Q: What does optPBE-vdW give for phosphorus on the oxygen site (P_O) (3-fold site) in MgNi4O8 (space group R-3m) (1/16 substitution) (remark: not the ground state; doubtful: it includes the strain energy of another functional's geometry)?
A: The substitution energy is 2.16 eV.

Task: estimate the r²SCAN+SOC result for hafnium on the molybdenum site (Hf_Mo) in MoP (space group P3m1) (1/18 substitution) (remark: doubtful: it includes the strain energy of another functional's geometry).
Answer: substitution energy -0.72 eV

Q: What does DFT (r2SCAN) give for boron on the nickel site (B_Ni) in Co3Fe2NiPt2 (space group C2) (1/4 substitution) (remark: doubtful: it includes the strain energy of another functional's geometry)?
A: The substitution energy is 1.26 eV.

Task: estimate the TM result for Mo substituting for Ta (site 3 of 3) in VTaC2 (space group P3) (1 in 9) (remark: doubtful: it includes the strain energy of another functional's geometry).
Answer: substitution energy 0.49 eV

Task: estimate the DFT (r2SCAN) result for chromium on the manganese site (Cr_Mn) in F2MnS2Sr2 (space group P-4m2) (1/4 substitution).
Answer: substitution energy 1.23 eV

Q: What does MACE-MPA-0 (machine-learned potential) give for Na substituting for Pb (site 2 of 7) in Pb7S3Se3Te (space group Cm) (1 in 21)?
A: The substitution energy is -0.92 eV.

Task: estimate the DFT (r2SCAN) result for Ti substituting for Nb (14-fold site) in Ta2Nb2W7Mo (space group P3m1) (1 in 6).
Answer: substitution energy 0.06 eV

Task: estimate the mBEEF result for Zn substituting for Cd (next to 4 Se) in Cd4HgS3Se2 (space group Cm) (1 in 12) (remark: doubtful: it includes the strain energy of another functional's geometry).
Answer: substitution energy -0.13 eV